Calculations on the Al (fcc)/WSi2 (C11b) interface in the (111)/(110) orientation (listed from the bottom up, matched at 7:3 surface cells, strained by up to 2.6%, each crystal's close-packed rows turned from the last one's by 19°) with r2SCAN (remark: an idealized interface) yield a net sheet charge density of the lower Al (Bader partitioning) of 7.1 e/nm² and a net Bader charge per area of the upper WSi2 of -7.1 e/nm².

Calculations on the fcc Al(111)/hcp Ru(0001)/fcc Al(111) junction with 4 atomic layers of Ru (listed from the bottom up, strained by up to 3%, close-packed rows parallel, the two leads aligned) with r2SCAN (remark: an idealized interface) yield a net sheet charge density of the lower Al (Bader partitioning) of 16.5 e/nm², a Bader charge transfer per unit area, Ru (positive when the Ru donates electrons) of -32.9 e/nm² and a net charge per unit area of the top Al from Bader analysis of 16.5 e/nm².